Crystal	Space group	Functional	Volume [Å3/atom]
In<sub>5</sub>B<sub>2</sub>P<sub>5</sub>As<sub>2</sub>	No. 44	SevenNet-0+D3(BJ) (machine-learned potential)	21.1